First-principles data

At the r2SCAN+U+rVV10 level, TlCaMnCl5 in C2/c shows a mean Mn spin magnetic moment including the spin polarization it induces of 5 μ_B. According to DFT-r2SCAN, Mg5CrS6 in C2/m has a mean Cr spin magnetic moment including the spin polarization it induces of 4 μ_B. According to DFT-r2SCAN, TlPdF4 in C2/c has a mean Pd spin magnetic moment including the spin polarization it induces of 1 μ_B. At the DFT-r2SCAN level, V4MnRu3 in P4/mmm shows a mean Mn spin magnetic moment including the spin polarization it induces of 2.15 μ_B. At the DFT-r2SCAN level, Mg2Ti in P-3m1 (remark: With all its spins parallel, the crystal lies 1.0 meV per spin above this order in r2SCAN, which is far less than in the model. So its spins don't follow the model, and none of these values can be relied on) shows a mean Ti spin magnetic moment including the spin polarization it induces of 0.40 μ_B. At the r2SCAN+U level, RbCrV2O7 in P2/c shows a mean Cr spin magnetic moment including the spin polarization it induces of 3 μ_B. According to r2SCAN+U, CaVO3 in P-1 has a mean V spin magnetic moment including the spin polarization it induces of 1 μ_B. At the DFT-r2SCAN level, SrCu3Rh4O12 in Im-3 shows a mean Cu spin magnetic moment including the spin polarization it induces of 0.52 μ_B and a mean Rh spin magnetic moment including the spin polarization it induces of 0.71 μ_B. According to r2SCAN+U, Sr3CrTi2O9 in C2/m has a mean Cr spin magnetic moment including the spin polarization it induces of 2 μ_B. At the r2SCAN+U level, Rb3MnF7 in P4/mbm shows a mean Mn spin magnetic moment including the spin polarization it induces of 3 μ_B. At the DFT-r2SCAN level, SrLa2Fe2O7 in I4/mmm shows a mean Fe spin magnetic moment including the spin polarization it induces of 4.64 μ_B. At the DFT-r2SCAN level, Gd2CuO4 in Cmce shows a mean Gd spin magnetic moment including the spin polarization it induces of 6.99 μ_B and a mean Cu spin magnetic moment including the spin polarization it induces of 0.62 μ_B.